Calculations on monoclinic Ag$_4$Al$_3$ in C2/m, #12 with OFR2 yield a mean density of states in a window of roughly ±0.2 eV centred on E$_F$ of 0.293 states/eV per atom.
With r2SCAN meta-GGA, we obtain for hexagonal Sc$_3$Ru$_3$Ge$_2$Si in P-62m, #189 a mean density of states in a window of roughly ±0.2 eV centred on E$_F$ of 0.244 states/eV per atom.
Calculations on monoclinic Rh$_4$NiZn in C2/m, #12 with DFT-LDA yield a mean density of states in a window of roughly ±0.2 eV centred on E$_F$ of 1.491 states/eV per atom.
Calculations on a cubic NiSbTe(110) slab in P2$_1$3, #198 (8.9 Å thick film) with MS-PBEl yield a mean density of states in a window of roughly ±0.2 eV centred on E$_F$ of 0.455 states/eV per atom.
Calculations on a tetragonal MgSc$_3$Ru$_2$(110) slab in P4/mmm, #123 (9.1 Å thick film) with HISS (remark: doubtful) yield a mean density of states in a window of roughly ±0.2 eV centred on E$_F$ of 0.499 states/eV per atom.
Calculations on Hf4GeSi in I422 with v2-sregTM yield a mean density of states in a window of roughly ±0.2 eV centred on E$_F$ of 0.398 states/eV per atom.
Calculations on a (100) film of CaZn2GaAl (about 10 Å thick ({100} on the underlying tetragonal axes), with Sn for the outermost Al) with HSEsol yield a mean density of states in a window of roughly ±0.2 eV centred on E$_F$ of 0.332 states/eV per atom.
With DFT (PBEsol), we obtain for a monoclinic Hf$_2$Ta$_2$C$_3$(001) slab in C2/m, #12 (10.6 Å thick film) a mean density of states in a window of roughly ±0.2 eV centred on E$_F$ of 0.520 states/eV per atom.
With r2SCAN meta-GGA, we obtain for monoclinic Fe$_2$Pd$_6$Ag in C2/m, #12 a mean density of states in a window of roughly ±0.2 eV centred on E$_F$ of 0.554 states/eV per atom, a spin polarisation in the vicinity of the Fermi level of -51.81 % and a largest local spin magnetic moment μ$_{spin}$ of 3.442 μ_B.
With DFT-LDA, we obtain for monoclinic Ca$_3$Ni$_2$Ga$_3$ in C2/m, #12 a mean density of states in a window of roughly ±0.2 eV centred on E$_F$ of 0.507 states/eV per atom.
With HSE06 hybrid DFT, we obtain for a tetragonal La$_2$YNi$_2$B$_2$N$_3$(100) slab in I4/mmm, #139 (5.5 Å thick film) (remark: doubtful) a mean density of states in a window of roughly ±0.2 eV centred on E$_F$ of 0.323 states/eV per atom.
With optB88-vdW, we obtain for tetragonal Mn$_2$Au$_3$Al in P4mm, #99 a mean density of states in a window of roughly ±0.2 eV centred on E$_F$ of 0.513 states/eV per atom, a spin polarisation in the vicinity of the Fermi level of -39.65 % and a largest local spin magnetic moment μ$_{spin}$ of 4.082 μ_B.
Calculations on a tetragonal NbRu$_5$Al$_4$(110) slab in P4/mmm, #123 (8.6 Å thick film) with HSEsol+SOC yield a mean density of states in a window of roughly ±0.2 eV centred on E$_F$ of 0.458 states/eV per atom.
With HISS, we obtain for rhombohedral PtNi$_2$Sn$_4$ in R-3m, #166 a mean density of states in a window of roughly ±0.2 eV centred on E$_F$ of 0.249 states/eV per atom.
With DFT (PBEsol), we obtain for a rhombohedral Sr$_2$LaRh(11-20) slab in R3m, #160 (4.1 Å thick film) (remark: doubtful: the cells may differ in a second way, such as a distortion that only some of them made, so their differences needn't come from the stated change) a mean density of states in a window of roughly ±0.2 eV centred on E$_F$ of 1.336 states/eV per atom.
With r2SCAN meta-GGA, we obtain for the (110) surface of Sc4PdAg3 in P4/mmm (11.8 Å film) (remark: doubtful: the k-mesh, or the interpolation on it, may be too coarse) a mean density of states in a window of roughly ±0.2 eV centred on E$_F$ of 0.813 states/eV per atom.
Calculations on a cubic PdHg(110) slab in P2$_1$3, #198 (11.0 Å thick film) with r2SCAN+SOC yield a mean density of states in a window of roughly ±0.2 eV centred on E$_F$ of 0.336 states/eV per atom.
Calculations on the (100) surface of MgLaIrSi2 in I-4m2 (8.2 Å film) with r2SCAN+rVV10 yield a mean density of states in a window of roughly ±0.2 eV centred on E$_F$ of 0.620 states/eV per atom.
With r2SCAN+rVV10, we obtain for tetragonal V$_2$Mn$_3$Al in P4/mmm, #123 (remark: doubtful) a mean density of states in a window of roughly ±0.2 eV centred on E$_F$ of 0.417 states/eV per atom, a spin polarisation in the vicinity of the Fermi level of 25.51 % and a largest local spin magnetic moment μ$_{spin}$ of 3.108 μ_B.
Calculations on a tetragonal Nb$_2$Cu(101) slab in I4/mcm, #140 (3.8 Å thick film) with v2-sregTM yield a mean density of states in a window of roughly ±0.2 eV centred on E$_F$ of 1.058 states/eV per atom.
Calculations on a tetragonal ThCuPO(101) slab in P4/nmm, #129 (10.5 Å thick film) with HSE06 hybrid DFT yield a mean density of states in a window of roughly ±0.2 eV centred on E$_F$ of 0.038 states/eV per atom.
Calculations on a sheet of HgIrCl6 in C2 (1 layer) with BEEF-vdW (remark: doubtful: the average over energy may be far from the value at the Fermi level itself, and can even change the other way) yield a mean density of states in a window of roughly ±0.2 eV centred on E$_F$ of 0.740 states/eV per atom.
With r2SCAN meta-GGA, we obtain for a cubic TiV$_2$Ir(110) slab in F-43m, #216 (6.4 Å thick film) a mean density of states in a window of roughly ±0.2 eV centred on E$_F$ of 1.189 states/eV per atom.
With TM, we obtain for the (11-20) surface of In3Te in R-3m (8.2 Å film) a mean density of states in a window of roughly ±0.2 eV centred on E$_F$ of 0.405 states/eV per atom.